Computed values

crystal; symmetry; system; functional; remark; result
H–Si–S–Si–OCH3 dimers at +0.5% strain; -; -; PBE; -; "combined strain and steric hindrance energy 0.14 eV per dimer; ionization energy (IE) 4.36 eV"
YPd2Si; Pnma; -; r2SCAN; -; formation energy per atom -1.00 eV/atom
orthorhombic dysprosium copper sulfide (DyCuS2); Pnma; -; HSE06; 4f levels left out; theoretical VBM–CBM gap 2.58 eV
hexagonal intermetallic LaMgNi; P-62m; -; r2SCAN; -; mean atomic volume 22.2 Å³/atom
trigonal sodium hexachlorostannate (Na2SnCl6); P-31m; -; r²SCAN+rVV10; -; mean atomic volume 26.3 Å³/atom
MoTe2:Nb (N_Nb = 10^20.46 cm⁻³, T_growth = 800 °C, anion share = 0.4); -; -; HSE06 defect energies with mass action; -; "log10 of the hole concentration in cm⁻³ 20.46; log10 of the solid solubility limit in atoms/cm³ 21.03; thermodynamic supersaturation -0.263 eV"
hexagonal SnAl3RuNi4La6; P-6m2; -; r2SCAN; -; theoretical VBM–CBM gap 0.00 eV
LaPt2P2; P4/nmm; -; r2SCAN; -; magnetic moment 0.00 μB/atom
CaYSi4N7; P63; -; r2SCAN; -; magnetic moment 0.00 μB/atom
ThP2; P21/m; -; r2SCAN; -; mean atomic volume 22.3 Å³/atom
tetragonal barium copper oxide (BaCu2O2); I4_1/amd; O_{i} center; r2SCAN; -; "E_bind (single O interstitial) 0.64 eV; volume change on inserting one O atom 4.6 Å^3; change in total magnetization of the cell upon insertion of one O atom 0.00 Bohr magnetons; unsigned volume change induced by one extra oxygen atom 4.6 Å^3"
hexagonal barium tungsten oxide (Ba3W2O9); P6_3/mmc; -; r2SCAN; -; "theoretical density 7.39 g/cm^3; decomposition energy ΔE_d (compound minus competing phases) 2 meV/atom; crystal binding energy relative to isolated atoms 6.32 eV/atom"
cubic intermetallic ZrIrSn; F-43m; -; r2SCAN; -; "theoretical density 10.37 g/cm^3; decomposition energy ΔE_d (compound minus competing phases) 14 meV/atom; crystal binding energy relative to isolated atoms 6.18 eV/atom; Fermi-level density of states 1.59 per eV per atom"
ThTeF2; Pmma; -; r²SCAN+D4; -; formation energy per atom -3.25 eV/atom
monoclinic intermetallic La2Rh2Al; C2/c; (1 0 0) slab; RPBE; -; "dissociation barrier of adsorbed N2 (RPBE) 0.29 eV; RPBE molecular adsorption energy of N2 -0.60 eV; dissociative chemisorption energy of N2 with fragments on neighbouring sites at the RPBE level -1.66 eV"
rhombohedral Te3I; R-3m; -; rev-vdW-DF2; -; magnetic moment 0.00 μB/atom